## ordered SiSe<sub>1.5</sub>S<sub>0.5</sub> [C2, no. 5]
PBE+D3 results
remark: doubtful: it includes the strain energy of another functional's geometry
enthalpy of formation: -0.49 eV per atom

## Al<sub>6</sub>C<sub>3</sub>N<sub>2</sub> [R-3m, no. 166], neutral V<sub>N</sub>, 33-atom supercell, referenced to the pure elements
PBEsol+D3(BJ) results
remark: doubtful: it includes the strain energy of another functional's geometry
E<sub>form</sub>: 4.49 eV